Q: What does r2SCAN give for Pt4Mn (space group C2/m, no. 12)?
A: The enthalpy of formation is -0.4 eV/atom.

Task: estimate the r2SCAN+rVV10 result for NbOF3 (space group Cmcm, no. 63).
Answer: enthalpy of formation -3.3 eV/atom

Q: What does r2SCAN give for ZnNiAs (space group F-43m, no. 216)?
A: The enthalpy of formation is -0.3 eV/atom.

Q: What does r2SCAN give for Al3Ca8 (space group P-1, no. 2)?
A: The enthalpy of formation is -0.2 eV/atom.